First-principles data

formula  symmetry  method  result
Mg2CdB2  R-3m  r2SCAN meta-GGA  calculated density 4.31 g/cm3; E_coh per atom 3.50 eV atom⁻¹; N(EF) 0.24 per eV per atom
Lu3InO6  R-3  r2SCAN meta-GGA  calculated density 8.89 g/cm3; decomposition energy (negative if stable) 18 meV atom⁻¹; E_coh per atom 6.58 eV atom⁻¹
SrAuF  P4/nmm  r2SCAN meta-GGA  calculated density 8.09 g/cm3; decomposition energy (negative if stable) 91 meV atom⁻¹; E_coh per atom 4.46 eV atom⁻¹
La2Rh3Sn5  Ibam  DFT (PBE)  calculated density 8.47 g/cm3; decomposition energy (negative if stable) 9 meV atom⁻¹; E_coh per atom 4.87 eV atom⁻¹; N(EF) 0.68 per eV per atom
Cu3Au2O6  C2  r2SCAN meta-GGA  calculated density 8.19 g/cm3; decomposition energy (negative if stable) 44 meV atom⁻¹; E_coh per atom 3.69 eV atom⁻¹
KCl3  P2/m  r2SCAN meta-GGA  calculated density 1.85 g/cm3; E_coh per atom 2.36 eV atom⁻¹
LiCa2LuO4  Fmm2  r2SCAN meta-GGA  calculated density 5.27 g/cm3; decomposition energy (negative if stable) 36 meV atom⁻¹; E_coh per atom 5.84 eV atom⁻¹
CsSnF3  P2_13  DFT (PBE)  calculated density 3.61 g/cm3; decomposition energy (negative if stable) 27 meV atom⁻¹; E_coh per atom 3.97 eV atom⁻¹
Fe2Si3  P-4c2  r2SCAN meta-GGA  calculated density 5.56 g/cm3; decomposition energy (negative if stable) 106 meV atom⁻¹; E_coh per atom 4.84 eV atom⁻¹
PtI3Cl  Cc  r2SCAN meta-GGA  calculated density 5.49 g/cm3; decomposition energy (negative if stable) 20 meV atom⁻¹; E_coh per atom 2.43 eV atom⁻¹
KRhO2  R-3m  r2SCAN meta-GGA  calculated density 5.75 g/cm3; E_coh per atom 4.27 eV atom⁻¹
KCuO2  Cmcm  DFT (PBE)  calculated density 3.05 g/cm3; E_coh per atom 3.68 eV atom⁻¹